Simulation summary

transition-state theory with Eckart tunneling on CCSD(T)//ωB97X-D3(BJ) run on oxygen-transfer redox reaction Pt(CH3)2(CO)(g) + N2O(g) → PtO(CH3)2(CO)(g) + N2(g) (remark: the same calculation in ωB97M-V missed its lab check on rates; a lower saddle may exist; a far lower saddle may exist; its basis overbinds saddles with such heavy atoms, so the barrier is probably too low) finished: log10 k at 100 °C (high-pressure limit, k in cm³ molecule⁻¹ s⁻¹) = -29.7, log10 k at 200 °C (high-pressure limit, k in cm³ molecule⁻¹ s⁻¹) = -26.1, log10 k at 300 °C (high-pressure limit, k in cm³ molecule⁻¹ s⁻¹) = -23.8, log10 k at 400 °C (high-pressure limit, k in cm³ molecule⁻¹ s⁻¹) = -22.1
RPBE//rev-vdW-DF2 run on bond-breaking step N2H4* → NH2NH* + hydrogen adatom on molybdenum (321) with a preadsorbed (CH3)3CN density of 3.0 nm⁻², surface cell area 1.67 nm² (remark: the layer has a lower arrangement that the search missed; the search may have missed a lower arrangement of the layer; any barrier to entering the layer is left out) finished: E_a,app (from the gas-phase reactant) = 0.16 eV
HSE06 hybrid DFT run on HfZrO4 in Pc, La on Hf's site next to Y on Hf's site, polar orthorhombic phase, Hf and Zr in alternate (001) planes, charge -1, spin 1/2, about C1 symmetry, nucleus: Y with 8 O at 2.15 to 2.94 Å, part of the defect, 2.22 Å from the atom with the most spin (remark: this charge is never the stable one; the isotropic part lacks core polarization) finished: ⁸⁹Y Fermi contact coupling a_iso = 7.92 MHz, ⁸⁹Y dipolar hyperfine coupling constant T (A∥ = A_iso + 2T) = -0.48 MHz
binary-encounter-Bethe (BEB) theory on G0W0 levels//ωB97X-D3(BJ) run on gaseous CH4, name: methane (remark: not checked against measurements) finished: total ionization cross section at an incident electron energy of 200 eV = 2.70 Å², total ionization cross section at an incident electron energy of 500 eV = 1.56 Å², total ionization cross section at an incident electron energy of 1000 eV = 0.944 Å²